DFT results

| Crystal | Case | Functional | Remark | Energy difference from the wurtzite phase, E − E_wurtzite [meV per formula unit] |
|---|---|---|---|---|
| layered hexagonal (held flat) GaN with Gd on 16.7% of the cation sites | stress-free, one quasi-random Ga40Gd8N48 cell | PBEsol | not checked against measurements | 347.1 |
| Li/V co-doped rocksalt AlN with 4.17% Li and 4.17% V on the cation sites | no applied stress, one SQS realization with cell contents Al44Li2V2N48 | PBEsol | the same calculation in r2SCAN+rVV10 missed its lab check | 156.9 |
| GaN, layered hexagonal, buckling suppressed by constraint, In dopant on 50% of cation sites | no applied stress, one SQS realization with cell contents Ga24In24N48 | PBEsol | not checked against measurements | 364.3 |
| vacancy-compensated Ge-doped Al0.75Sc0.25N in the layered hexagonal phase, kept flat, with 12.5% Ge and 4.17% vacancies per cation site | no applied stress, one SQS realization with cell contents Al28Sc12Ge6N48 | HSE06 on r2SCAN+rVV10 geometries | not checked against measurements | 153.4 |
| zinc blende GaN co-doped with 12.5% Mg and 12.5% Si on the cation sites | no applied stress, one SQS realization with cell contents Ga36Mg6Si6N48 | LDA | not checked against measurements | -19.8 |
| layered hexagonal (held flat) GaN with Y on 16.7% of the cation sites | stress-free, one quasi-random Ga40Y8N48 cell | r2SCAN | not checked against measurements | 364.9 |
| scandium-doped AlN, rocksalt phase, doping level 27.1% of cation sites | no applied stress, one SQS realization with cell contents Al35Sc13N48 | HSE06 on r2SCAN+rVV10 geometries | the same calculation in r2SCAN+rVV10 missed its lab check | 146.7 |
| rock salt AlN with Nd on 8.33% of the cation sites | stress-free, one quasi-random Al44Nd4N48 cell | LDA | the same calculation in r2SCAN+rVV10 missed its lab check | 319.7 |
| zinc blende GaN with In on 25% of the cation sites | stress-free, one quasi-random Ga36In12N48 cell | r2SCAN | not checked against measurements | 19.4 |
| hexagonal Al0.75Sc0.25N (layered, basal planes fixed flat) with 6.25% Ca cation-site occupancy and a compensating N-site vacancy fraction of 2.08% | no applied stress, one SQS realization with cell contents Al33Sc12Ca3N47 | PBEsol | not checked against measurements | 51.7 |
| zb-GaN:B with B on 6.25% of cation sites | no applied stress, one SQS realization with cell contents Ga45B3N48 | HSE06 on r2SCAN+rVV10 geometries | not checked against measurements | 17.2 |
| scandium-doped GaN, rocksalt phase, doping level 45.8% of cation sites | no applied stress, one SQS realization with cell contents Ga26Sc22N48 | LDA | the same calculation in r2SCAN+rVV10 missed its lab check | 147.7 |
| layered hexagonal (held flat) AlN with Hf on 18.8% of the cation sites and compensating vacancies on 6.25% of the cation sites | stress-free, one quasi-random Al36Hf9N48 cell | r2SCAN | not checked against measurements | 98.1 |
| layered hexagonal GaN (constrained planar) with 25% of the cations replaced by Sc in complete columns along the c axis | Ga36Sc12N48 supercell, zero stress | r2SCAN | not checked against measurements | 289.2 |
| zinc blende AlN co-doped with 4.17% Zn and 2.08% Ta on the cation sites | no applied stress, one SQS realization with cell contents Al45Zn2TaN48 | LDA | not checked against measurements | 53.4 |
| vacancy-compensated Zr-doped AlN in the layered hexagonal phase, kept flat, with 6.25% Zr and 2.08% vacancies per cation site | no applied stress, one SQS realization with cell contents Al44Zr3N48 | PBEsol | not checked against measurements | 123.0 |
| layered hexagonal (held flat) Al0.75Sc0.25N with Mg on 6.25% of the cation sites and compensating vacancies on 2.08% of the N sites | stress-free, one quasi-random Al33Sc12Mg3N47 cell | LDA | not checked against measurements | 39.1 |
| AlN, layered hexagonal, buckling suppressed by constraint, B dopant on 8.33% of cation sites | no applied stress, one SQS realization with cell contents Al44B4N48 | r2SCAN | not checked against measurements | 278.2 |
| rs-Al0.67Sc0.33N with 6.25% Ge and 2.08% charge-compensating vacancies on the cation sites | no applied stress, one SQS realization with cell contents Al28Sc16Ge3N48 | r2SCAN | the same calculation in r2SCAN+rVV10 missed its lab check | 165.0 |
| zb-Ga0.75Sc0.25N:Al with Al on 25% of cation sites | no applied stress, one SQS realization with cell contents Ga24Sc12Al12N48 | PBEsol | not checked against measurements | 53.9 |
| Mg/Si co-doped rocksalt GaN with 16.7% Mg and 16.7% Si on the cation sites | no applied stress, one SQS realization with cell contents Ga32Mg8Si8N48 | HSE06 on r2SCAN+rVV10 geometries | the same calculation in r2SCAN+rVV10 missed its lab check | 717.9 |
| zinc blende AlN co-doped with 8.33% Ca and 8.33% Ge on the cation sites | no applied stress, one SQS realization with cell contents Al40Ca4Ge4N48 | HSE06 on r2SCAN+rVV10 geometries | not checked against measurements | 35.6 |
| vacancy-compensated Ge-doped GaN in the layered hexagonal phase, kept flat, with 6.25% Ge and 2.08% vacancies per cation site | no applied stress, one SQS realization with cell contents Ga44Ge3N48 | r2SCAN | not checked against measurements | 457.2 |
| germanium-doped zinc blende AlN, 12.5% of cation sites, with vacancy compensation on 4.17% of cation sites | no applied stress, one SQS realization with cell contents Al40Ge6N48 | LDA | not checked against measurements | 46.8 |